Within r²SCAN, Fe replacing Ga in monoclinic gallium oxide (octahedral Ga site, charge +2, 3 unpaired electrons) is found to have an on-site force constant of Fe along the softest direction of 25.6 eV/Å², an on-site IFC of Fe (intermediate axis) of 28.8 eV/Å² and an on-site IFC of Fe (stiffest axis) of 31.0 eV/Å².
Within r²SCAN, interstitial Fe in wurtzite aluminum nitride (neutral charge state, spin magnetic moment 2 μB) is found to have an on-site force constant of Fe along the softest direction of 11.3 eV/Å², an on-site IFC of Fe (intermediate axis) of 22.7 eV/Å² and an on-site IFC of Fe (stiffest axis) of 22.7 eV/Å².
Within r²SCAN, interstitial Fe in rutile tin dioxide (charge state +3, 5 unpaired electrons) is found to have an on-site force constant of Fe along the softest direction of 6.1 eV/Å², an on-site IFC of Fe (intermediate axis) of 13.8 eV/Å² and an on-site IFC of Fe (stiffest axis) of 34.2 eV/Å².
Within HSE, interstitial Fe in 4H-silicon carbide (4H crystal, uncharged defect, spin 2S = 2) (remark: from a small supercell, whose images affect the defect strongly) is found to have an on-site force constant of Fe along the softest direction of 12.5 eV/Å², an on-site IFC of Fe (intermediate axis) of 22.5 eV/Å² and an on-site IFC of Fe (stiffest axis) of 24.1 eV/Å².
Within GGA-PBEsol, interstitial Fe in carbon (C) (space group Fd-3m) (net charge: -1, unpaired electrons: 1) (remark: rough, as its spin state depends on the k-points; sensitive to a small gap between the defect's levels) is found to have an on-site force constant of Fe along the softest direction of 38.0 eV/Å², an on-site IFC of Fe (intermediate axis) of 54.6 eV/Å² and an on-site IFC of Fe (stiffest axis) of 74.5 eV/Å².
Fe replacing Si in β-silicon nitride (charge state -2, 4 unpaired electrons) was studied in GGA-PBEsol (remark: its small supercell probably lowers the symmetry; sensitive to a small gap between the defect's levels), where its on-site force constant of Fe along the softest direction equals 10.2 eV/Å², its on-site IFC of Fe (intermediate axis) equals 15.7 eV/Å² and its on-site IFC of Fe (stiffest axis) equals 19.9 eV/Å².
Within GGA-PBEsol, interstitial Fe in boron nitride (BN) (space group F-43m) (q = +2) (remark: from a small supercell, whose images affect the defect strongly; rough, as an atom is too loosely held to be harmonic) is found to have an on-site force constant of Fe along the softest direction of 56.4 eV/Å², an on-site IFC of Fe (intermediate axis) of 56.4 eV/Å² and an on-site IFC of Fe (stiffest axis) of 58.8 eV/Å².
Within GGA-PBEsol, interstitial Fe in indium gallium zinc oxide (ZnInGaO4) (space group R3m) (ordered approximant, q = +3 defect with 5 unpaired e⁻) is found to have an on-site force constant of Fe along the softest direction of 10.3 eV/Å², an on-site IFC of Fe (intermediate axis) of 13.3 eV/Å² and an on-site IFC of Fe (stiffest axis) of 14.4 eV/Å².
Within r²SCAN, Fe replacing Ga in hexagonal gallium nitride (neutral charge state, spin magnetic moment 5 μB) is found to have an on-site force constant of Fe along the softest direction of 17.2 eV/Å², an on-site IFC of Fe (intermediate axis) of 17.8 eV/Å² and an on-site IFC of Fe (stiffest axis) of 17.8 eV/Å².
Within HSE, Fe replacing Zn in wurtzite zinc oxide (space group P6_3mc) (charge state +1, 5 unpaired electrons) is found to have an on-site force constant of Fe along the softest direction of 19.5 eV/Å², an on-site IFC of Fe (intermediate axis) of 20.9 eV/Å² and an on-site IFC of Fe (stiffest axis) of 20.9 eV/Å².
Within r²SCAN, Fe on Al's site in α-Al2O3 (space group R-3c) (charge +2, 3 unpaired electrons) is found to have an on-site force constant of Fe along the softest direction of 32.5 eV/Å², an on-site IFC of Fe (intermediate axis) of 35.5 eV/Å² and an on-site IFC of Fe (stiffest axis) of 35.5 eV/Å².
Within r²SCAN, interstitial Fe in cubic gallium arsenide (charge state +1, 3 unpaired electrons) is found to have an on-site force constant of Fe along the softest direction of 2.6 eV/Å², an on-site IFC of Fe (intermediate axis) of 2.6 eV/Å² and an on-site IFC of Fe (stiffest axis) of 4.6 eV/Å².